Simulation summary

compound	space group	system	method	remark	result
4H-carborundum	-	Ti at an interstitial site (Ti_i)	r²SCAN with HSE06 band edges	a lower state may be missing; such peaks were too low in GaN	vertical emission energy for radiative hole capture by the +1 state 1.57 eV
2H-molybdenum(IV) sulfide	P63/mmc	Ga-for-Mo substitution (Ga_Mo)	r²SCAN+rVV10 with HSE06 band edges	such peaks were too low in GaN; this method missed its lab check on levels	emission peak energy for radiative electron capture in charge state 0 0.95 eV
InAl7N8	Cm	C on Al's site, an ordered alloy, on the 4b site with 4 N neighbours at a mean 1.89 Å	r²SCAN with HSE06 band edges	such peaks were too low in GaN; this method missed its lab check on levels	vertical emission energy for radiative hole capture by the 0 state 2.61 eV